{"compound": "HfRhPdSn", "space_group": "F-43m", "system": "(110) surface, 6.9 Å film", "method": "r²SCAN", "D(E) averaged from about 0.2 eV below to about 0.2 eV above E_F [states/eV per atom]": 0.556}
{"compound": "AlB5N6", "space_group": "C2", "method": "PBEsol", "volume per atom [Å3/atom]": 7}
{"compound": "ZrTi₃Mn₂", "space_group": "P4/mmm, no. 123", "method": "BEEF-vdW", "volume per atom [Å3/atom]": 16}
{"compound": "La₂PtZn₃Ga₄", "space_group": "P-4m2, no. 115", "system": "V_Zn[0] defect (5-fold site), 40 atoms per supercell", "method": "r²SCAN", "D(E) averaged from about 0.4 eV below to about 0.4 eV above E_F [states/eV per atom]": 0.454}
{"compound": "NaLa₂TlTe₄", "space_group": "P2/m, no. 10", "system": "Laᵢ[0] defect, pure-element reservoirs, 32-atom supercell", "method": "PBEsol", "ΔE_f [eV]": 0.0}
{"compound": "Rb₂KTa₃O₉", "space_group": "P3m1, no. 156", "method": "AM05", "volume per atom [Å3/atom]": 13}
{"compound": "Ru₂CoNi₂Al₃", "space_group": "R3m, no. 160", "method": "SevenNet-0 (machine-learned potential)", "bulk elastic modulus [GPa]": 197}
{"compound": "Hf₄Ta₂Al₃C₃", "space_group": "C2/c, no. 15", "system": "V_C[0] defect (site 1 of 2), 24 atoms per supercell", "method": "HSE12", "D(E) averaged from about 0.4 eV below to about 0.4 eV above E_F [states/eV per atom]": 0.312}
{"compound": "YZn₃", "system": "(001)-cut slab, thickness ≈ 10 Å", "method": "optB88-vdW", "D(E) averaged from about 0.2 eV below to about 0.2 eV above E_F [states/eV per atom]": 0.707}
{"compound": "ZrTi₂Sn₂S₁₀", "system": "atomically thin sheet", "method": "r²SCAN", "EA [eV]": 5.8}
{"compound": "YAgS₂", "space_group": "C2, no. 5", "system": "(100) facet, slab thickness = 10.0 Å", "method": "PET-OMAD-S+D3(BJ) (machine-learned potential)", "surface energy [J m-2]": 1.0}
{"compound": "FrKCl2", "space_group": "R-3m", "method": "HSE06", "calculated max. energy gap near E_F [eV]": 5.774, "calculated ε(lowest unoccupied) − ε(highest occupied) [eV]": 5.774}
{"compound": "KB₂TaO₆", "space_group": "Pmn2₁, no. 31", "system": "V_K[0] defect, 40 atoms per supercell", "method": "HSE06", "remark": "doubtful: a hybrid seldom loses a moment, so this one has probably kept a false state from its start", "calculated max. energy gap near E_F [eV]": 5.274, "calculated ε(lowest unoccupied) − ε(highest occupied) [eV]": 0.000, "net spin magnetisation per cell [Bohr magnetons]": 0.000, "highest spin magnetic moment among all atomic sites [Bohr magnetons]": 0.000}
{"compound": "PdIn", "space_group": "P2₁3, no. 198", "system": "(001) facet, slab thickness = 10.4 Å", "method": "TM", "remark": "doubtful", "D(E) averaged from about 0.2 eV below to about 0.2 eV above E_F [states/eV per atom]": 0.352}
{"compound": "Cs2HgSnTe4", "space_group": "I-42m", "system": "Au substituting for Hg, 1 in 4", "method": "r²SCAN", "net spin magnetisation per cell [Bohr magnetons]": 1, "highest spin magnetic moment among all atomic sites [Bohr magnetons]": 0.174}
{"compound": "Y₃Ge₂Si₂", "space_group": "C2/m, no. 12", "system": "(001) facet, slab thickness = 13.4 Å", "method": "HSE06", "D(E) averaged from about 0.2 eV below to about 0.2 eV above E_F [states/eV per atom]": 0.331}
{"compound": "Ni₄Au₂Ag₃", "space_group": "C2/m, no. 12", "method": "HSE06", "calculated VBM–CBM gap [eV]": 0.0}
{"compound": "Fe₂Bi₃SbF₁₆", "space_group": "Cm, no. 8", "method": "PET-OMat-S (machine-learned potential)", "volume per atom [Å3/atom]": 15}
{"compound": "Ca2RuH6", "space_group": "Fm-3m", "system": "(111) surface, 12.3 Å film", "method": "r²SCAN+D3(BJ)-ATM", "calculated direct gap E_g,dir [eV]": 2.853}
{"compound": "PtSn₂V₂Se₁₀", "space_group": "Cm, no. 8", "system": "atomically thin sheet, thickness of 2 layers", "method": "HSE06", "remark": "not the ground state; doubtful: this k-mesh is coarse for a metal", "E_vac − E_F [eV]": 6.2}
{"compound": "La₂FeAlO₆", "space_group": "I4/m, no. 87", "system": "V_La[0] defect, pure-element reservoirs, 40-atom supercell", "method": "WC", "remark": "not the ground state; doubtful: it includes the strain energy of another functional's geometry", "ΔE_f [eV]": 9.1}
{"compound": "TlSe-type InGaSe2", "space_group": "I4/mcm", "system": "(100) surface, 12.1 Å film", "method": "PBEsol", "surface energy [J m-2]": 0.2}
{"compound": "Mg₃Y₃PtGa₂", "space_group": "P31m, no. 157", "system": "Y_Mg[0] defect, 27 atoms per supercell", "method": "r²SCAN", "D(E) averaged from about 0.4 eV below to about 0.4 eV above E_F [states/eV per atom]": 0.596}
{"compound": "CuSbSe", "space_group": "Pnma, no. 62", "system": "(010) facet, slab thickness = 6.1 Å", "method": "r²SCAN+D3(BJ)", "calculated direct gap E_g,dir [eV]": 0.649}
{"compound": "AgCu₃Zn₄", "space_group": "P4/mmm, no. 123", "system": "Ag_Cu[0] defect (site 2 of 3), 32 atoms per supercell", "method": "LDA", "D(E) averaged from about 0.4 eV below to about 0.4 eV above E_F [states/eV per atom]": 0.242}
{"compound": "LaO₂", "space_group": "C2/m, no. 12", "system": "(010) facet, slab thickness = 6.1 Å", "method": "HSE06", "mean distance to the closest neighbouring atom [Å]": 2.021, "film thickness (nucleus to nucleus) [Å]": 3.979, "minimum nearest-neighbour distance [Å]": 1.457}
{"compound": "SrMg₆In₂", "space_group": "P4/mmm, no. 123", "method": "WC", "volume per atom [Å3/atom]": 25}
{"compound": "L12 Pt₃In", "system": "(111) facet, slab thickness = 9.2 Å", "method": "r²SCAN", "D(E) averaged from about 0.2 eV below to about 0.2 eV above E_F [states/eV per atom]": 0.855}
{"compound": "ZnWO₄ (zinc tungstate)", "space_group": "P2/c, no. 13", "method": "r²SCAN", "calculated VBM–CBM gap [eV]": 3.2}
{"compound": "HfTiNi₂SiGe", "space_group": "Cm, no. 8", "method": "HSE06", "average nearest-neighbor distance around Si (CN = 4) [Å]": 2.435, "average nearest-neighbor distance around Ge (CN = 4) [Å]": 2.475}
{"compound": "Hf₃AlN", "space_group": "Cmcm, no. 63", "system": "Si_Al defect, substitution level 1/6", "method": "r²SCAN", "substitution energy [eV]": -0.8}
{"compound": "Na₂HOBr", "space_group": "P2₁/m, no. 11", "system": "(010) facet, slab thickness = 7.4 Å", "method": "HSE06", "EA [eV]": 1.7}